Simulation summary

EuHO [P4/nmm]
functional: r2SCAN+rVV10
cell volume per atom: 14.2 Å^3/atom